First-principles data

formula, space group, case, method, remark, result
Ag2Ga2TeSe3, C2, -, r²SCAN+rVV10, -, calculated minimum direct band gap 0.82 eV
ThAl4C4, "I4/m, no. 87", -, DFT (r2SCAN), -, rigidity modulus 113 GPa; tensile modulus 279 GPa
lanthanum vanadate, "P21/c, no. 14", -, "the study of doping limits (r²SCAN, against HSE06's band edges)", -, EC − EF at the n-type doping limit 0.28 eV
BeB2C2, "Pmmn, no. 59", -, r²SCAN+rVV10, -, heat of formation -0.15 eV atom⁻¹
Zn2SnGeN4, Pmn21, -, r²SCAN+rVV10, -, crystallographic density Dx 6.39 g/cm^3; signed distance to the hull of all other phases (positive above) 10 meV per atom; E_coh 4.00 eV atom⁻¹
LiY2Zn16, "R3m, no. 160", -, r²SCAN+rVV10, -, calculated band gap 0.00 eV
PrAsTe, "Pnma, no. 62", (101) slab, r²SCAN+rVV10, 4f levels left out, valence band maximum below the vacuum level 4.22 eV
Au3Sb(NO2)4(NO3)16, "P-1, no. 2", (1-10) slab, r²SCAN+rVV10, perhaps lowered by a distortion, surface formation energy 0.22 J/m^2